Calculated properties

PET-OMAD-S (machine-learned potential) predicts that Mg2RhAu (No. 123) has a bulk modulus of 108 GPa.

PET-OMAD-S (machine-learned potential) gives Ta3Au (Fm-3m) a bulk modulus of 200 GPa.

PBEsol gives ZnO (No. 216) a bulk modulus of 147 GPa. Experiment gives ZnO (wurtzite, P63mc) a bulk modulus of 142.6 GPa.

PET-MAD-S 1.6 (machine-learned potential) gives CsCl-type ScCd a bulk modulus of 65 GPa.